First-principles data

When NiCu3 [No. 25] is calculated with rSCAN (remark: doubtful), the average Fermi velocity is 4.732 10⁵ m/s.
We ran DFT-PBE on SbBP2 [No. 156] and found that its heat of formation is 0.2 eV/atom.